First-principles data

We ran ωB97M-V//r²SCAN+rVV10 on the reaction Ga(Me2amd)2* + F* → Ga vacancy + GaF(Me2amd)2(g) (Me2amd = N,N'-dimethylacetamidinate) at a top Ga atom (originally bonded to 6 F) on sixfold-coordinated site on GaF3(01-12) (2.01 nm² cell) (remark: not checked against measurements; a state may be metastable) and found that its etch product desorption energy is 5.25 eV. When the reaction Zr(C2H5)3* + F* → Zr vacancy + ZrF(C2H5)3(g) at a top Zr atom (originally bonded to 6 F; already out on the surface, 6.4 Å from its lattice site) on F-covered monoclinic ZrO2(-111), 18.0 F atoms/nm² (in a rebuilt form of the surface, 1.33 nm² cell) is calculated with r²SCAN+rVV10 (remark: not checked against measurements; the last uptake includes an O atom's return to its site; the surface has many rebuilt forms, and lower ones may exist; the surface is metastable, as it has a lower form), the etch product desorption energy is 2.55 eV. When the reaction AlCl3(N2H4)* + 3 H* (on O) → Al vacancy holding 3 H + AlCl3(N2H4)(g) at a top Al atom (originally bonded to 3 O) on bare α-Al2O3(0001) (1.37 nm² cell) is calculated with RPBE//r²SCAN+rVV10 (remark: not checked against measurements; a state may be metastable), the etch product desorption energy is 1.14 eV. When the reaction Al(hfac)* + 2 F* → Al vacancy + AlF2(hfac)(g) at a top Al atom (originally bonded to 6 F) on α-AlF3(01-12) at its sixfold site (1.92 nm² cell) is calculated with RPBE//r²SCAN+rVV10 (remark: not checked against measurements), the etch product desorption energy is 2.29 eV.